DFT results

1. Li3AuS2 in Ibam: r2SCAN conduction-band effective mass 0.43 m₀
2. orthorhombic SrBr2O4 in Fddd, gap: HSE06, wavelength: 589, thickness: 500: r2SCAN with independent particles and HSE06's gap high-frequency dielectric constant ε_∞ in the independent-particle approximation 3.67
3. trigonal AlBeNaF6 in P-31c: r2SCAN net spin moment 0.00 μB per atom
4. BiBr3 in R-3c: r2SCAN+rVV10 conduction-band effective mass 0.46 m₀
5. Cs2RbKCl4 in P4/mmm: the Bethe-Salpeter equation (on r2SCAN's bands) Bethe-Salpeter binding energy E_b of the first singlet exciton 0.840 eV, splitting between the lowest singlet and the lowest bright exciton 33 meV, splitting between the lowest singlet and the first non-dark singlet 33 meV, exciton singlet–triplet splitting 152.0 meV
6. alpha-tin selenide in Pnma: rev-vdW-DF2 crystallographic density D_x 6.02 g/cm3, decomposition energy (negative if stable) -93 meV per atom; vs experimental value: density = 6.18 g/cm³ (orthorhombic distorted rock salt, 300 K)
7. tetragonal Co2CsSe2 in I4/mmm: PBEsol theoretical band gap E_g 0.00 eV
8. monoclinic TiZrBa2S6 in P21/c: r2SCAN+rVV10 (remark: without LO-TO splitting) top zone-centre optical mode 428 cm^-1
9. IrO2 in P-3m1: PBEsol crystallographic density D_x 9.70 g/cm3, D(E_F) 0.91 per eV per atom; vs experimental value: IrO2 (tetragonal, P42/mnm): density = 11.7 g/cm³ (298 K)
10. trigonal Ti2CeO6 in P-31m: r2SCAN (remark: without LO-TO splitting) top zone-centre optical mode 709 cm^-1
11. Mg3Al2C2 in R-3m: r2SCAN net spin moment 0.00 μB per atom
12. trigonal Hg3AuCaCs in P3m1: r2SCAN crystallographic density D_x 8.51 g/cm3, decomposition energy (negative if stable) 38 meV per atom, E_coh 1.71 eV atom⁻¹, D(E_F) 0.54 per eV per atom
13. zircon-type LuVO4 in I41/amd: r2SCAN high-frequency dielectric constant 4.14, minimum optical vibrational frequency 97 cm^-1, highest zone-centre vibrational frequency including the LO shift 972 cm^-1, Reststrahlen band width (Re ε < 0) within 770–1250 cm⁻¹ 116 cm^-1
14. KCuI4 in Cm: r2SCAN+rVV10 net spin moment 0.00 μB per atom
15. tetragonal thorium nitride iodide in P4/nmm: r2SCAN+D4 lowest zone-center optical phonon frequency 59 cm^-1, highest zone-centre vibrational frequency including the LO shift 619 cm^-1, smallest principal static dielectric constant 6.55
16. trigonal Ba3O5H4 in P-3m1: HSE06 theoretical direct gap E_g^dir 4.71 eV
17. tetragonal PtCaSi3 in I4mm: r2SCAN, for the best-conducting or the mean polarisation (remark: above a zero of ε1 at 2.34 eV that is too damped to count) lowest plasmon energy (best-conducting or mean polarization) 16.84 eV
18. orthorhombic Ti2Pb3O7 in Imm2: r2SCAN highest hole effective mass in any crystal direction 8.30 m₀, energy separation between the highest and second-highest valence bands at the VBM k-point 0.53 eV, minimum interband spacing to the next-higher band over near-edge electron states 0.00 eV, minimum energy spacing between the highest and second-highest valence bands near the band edge 0.40 eV
19. tetragonal Ga2RuLi in P4/mmm: anisotropic Eliashberg theory in PBEsol T_c obtained by solving the anisotropic Eliashberg equations 0.0 K
20. trigonal Zn2SrAs2 in P-3m1, temperature: 300, grain: 50: Boltzmann equation in PET-MAD, on a structure that the potential relaxed and DFT didn't relative coherence contribution to the lattice thermal conductivity at 300 K (BTE, machine-learned potential) 3 %, τ_4ph⁻¹/τ_tot⁻¹ for heat-carrying phonons at T = 300 K (machine-learned potential, Boltzmann equation) 7 %, phonon MFP at 50% of cumulative κ_L at 300 K from the Boltzmann transport equation with an MLIP 44.5 nm, κ_ph(300 K) along a from Boltzmann transport with a machine-learned force field 5.23 W/m·K, lattice thermal conductivity along the b axis at 300 K from the Boltzmann transport equation with a machine-learning potential 5.23 W/m·K, c-axis phonon thermal conductivity κ_ph at T = 300 K (Boltzmann transport equation, MLFF) 3.68 W/m·K
21. trigonal AuICl2 in P3121: r2SCAN+D4 average volume per atom 34.3 Å³/atom
22. Na3Al(PO4)2 in P-4c2: r2SCAN+rVV10 (remark: without LO-TO splitting) top zone-centre optical mode 1178 cm^-1
23. LiCaN in Pnma: r2SCAN (remark: without LO-TO splitting) top zone-centre optical mode 627 cm^-1
24. orthorhombic LiCs2AsO4 in Cmc21: HSE06 theoretical direct gap E_g^dir 5.95 eV